compound	symmetry	case	method	work function [eV]
WTi3CN	Imm2	(010) facet, d_slab = 4.3 Å	r2SCAN+SOC	3.51